DFT results

According to r2SCAN meta-GGA, WNi3 [P21/m, no. 11] has a mean distance from the W site to its 12 nearest neighbours of 2.543 Å.